{"formula": "orthorhombic Ni2Fe2Ir3", "sg": "Cmcm", "xc": "PBEsol", "mean interatomic distance between iron and its 12 nearest neighbouring atoms [Å]": 2.565}
{"formula": "orthorhombic Ni12Co3Fe", "sg": "Amm2", "xc": "r2SCAN", "mean interatomic distance between iron and its 12 nearest neighbouring atoms [Å]": 2.475}